Simulation summary

compound; space group; case; functional; remark; surface energy per unit area [J/m²]
HfTiInN(10-10) surface; P-3m1; 8.2 Å film; r²SCAN; -; 2.26
In2GaTe3; C2/m; (100) surface, 19.2 Å film; DFT-LDA; doubtful: it includes the strain energy of another functional's geometry; 0.48